DFT results

crystal  symmetry  theory  near-Fermi-level density of states (DOS, window half-width ≈ 0.2 eV) [states/eV per atom]  mean carrier speed at the Fermi energy [10⁵ m/s]
Ni<sub>2</sub>GeSi  Pmm2  DFT-PBEsol  0.308  5.836